First-principles data

crystal; symmetry; case; functional; remark; result
α-aluminium oxide; -; Ir-for-Al substitution, lowest-energy configuration for each charge state; r2SCAN; not checked against measurements; "relaxation volume in charge state +2 with the Fermi level at the valence band maximum 8.4 Å^3; relaxation volume for q = +2, E_F at the CBM 24.3 Å^3"
aluminium antimonide; F-43m; Ti_Al at the (111) intrinsic stacking fault, q = +1, with respect to the same defect in the bulk on the polar fault's low-energy side; r2SCAN (VASP); "not checked against measurements; uncertain by about 0.005 eV from the potential step across the fault"; "segregation energy in a hexagonally stacked layer 0.5 Å from the fault centre towards the cation face -0.052 eV; E_site (hexagonal stacking, 3.1 Å from the fault midplane toward the anion face) -0.042 eV; segregation energy in a cubic-stacked layer 4.0 Å from the fault centre towards the cation face -0.017 eV; segregation energy in a cubic-stacked layer 11.2 Å from the fault centre towards the cation face 0.001 eV"
the aqueous cleavage of the Ge-H bond of GeH(GeH3)2-H (a cluster model of germanium) by HF; -; 3 further explicit waters, etchant at 1 mol/L, direct path with no adduct; ωB97M-V/C-PCM//B3LYP-D4; "this method missed its lab check; ωB97M-V's barriers for Ge and SiGe are far above those from measured etch rates"; "free energy of activation ΔG_act (25 °C, max. rise from reactants or any prior minimum) 154.7 kJ/mol; log10 of the per-bond transition state theory rate in s⁻¹ at 25 °C in 1 M etchant -14.3"
a-In–Ga–Zn–O with cation ratio In:Ga:Zn = 2:1:1; -; O atom (bonded to 1 In and 2 Zn at 1.89 to 2.06 Å), quenched structure 7, no defects; r2SCAN with semicore states; "such values missed their lab check; a learned potential made the glass"; C_Q(¹⁷O) 3.83 MHz